* MgO(100) slab, bare before O was replaced by 2 F at 0.7 per nm², recoil ejection of MgF2 from the surface, Mg at z_top − 1.41 Å (z_top = highest atom), MgF2 kicked as one unit along the outward normal with its shared ligands, bonded to the surface via 4 Mg-O and 5 F-Mg, A = 1.41 nm², T = 0 K, 11.7 eV recoil, single trajectory: r²SCAN molecular dynamics net restoring force F acting on the recoiling MgF2 at 8.86 fs 3.58 eV/Å, net restoring force F acting on the recoiling MgF2 at 18.44 fs 4.51 eV/Å, net restoring force F acting on the recoiling MgF2 at 28.82 fs 4.55 eV/Å, net restoring force F acting on the recoiling MgF2 at 41.1 fs 4.00 eV/Å, net restoring force F acting on the recoiling MgF2 at 57.71 fs 3.05 eV/Å, net restoring force F acting on the recoiling MgF2 at 78.86 fs 1.65 eV/Å